Simulation summary

formula; space group; system; method; surface energy σ [J/m^2]
Ta2NbC3; Cmcm; (001) surface, 4.4 Å film; MACE-MPA-0 (machine-learned potential); 1.89
ZrTiTe3; P21/m; (010) surface, 5.7 Å film; DFT (r2SCAN); 0.59